DFT results

- SnCdSe₂ (P3m1), in the unit cell of PbCdSe₂: evGW0@r2SCAN calculated min. direct gap 1.476 eV
- Na₂Se (Pn3̄m): HSE calculated min. direct gap 2.278 eV, C11 12.11 GPa, C12 14.98 GPa, C44 3.72 GPa